Simulation summary

Pd₂Zr₃N in Cmmm, no. 65 by r2SCAN meta-GGA => plasma frequency ω_p 3.32 eV, Fermi velocity v_F (rms) 3.23 ×10⁵ m/s, figure of merit ρ_0λ 17.1 ×10⁻¹⁶ Ω m², lowest free-carrier plasma energy 2.81 eV, maximum plasma energy ħω_p 3.59 eV, product of resistivity and electron mean free path along the most favourable axis 15.7 ×10⁻¹⁶ Ω m²
Rb2PaNpTe4 in P2/m by r²SCAN+rVV10 => Np 5f orbital occupancy per atom 4.2, occupied Np 5f band center relative to the Fermi level -1.52 eV, Te 5s orbital occupancy per atom 1.7, occupied Te 5s band center relative to the Fermi level -11.53 eV, Te 5p orbital occupancy per atom 4.6, occupied Te 5p band center relative to the Fermi level -3.21 eV